Calculated properties

Si<sub>0.5</sub>Ge<sub>0.5</sub>(100) with Si–OH and Ge–H on every dimer, alternating sides along the dimer row, Zr atom (in C8H25N4Zr; bonded to 4 N, and to O of the surface) of reacted Zr(NMe2)4 (turned into C8H25N4Zr (with H from the slab, on O)), adsorbate coverage of 0.82 per nm² by r2SCAN ΔSCF on r2SCAN+rVV10 geometries (remark: not checked against measurements; one random arrangement of the alloy; other products may be lower; less sure for a transition metal in a compound) -> initial-state part of the Zr 3d5/2 shift (relative to Zr bonded to 4 N in gaseous Zr(NMe2)4) 0.79 eV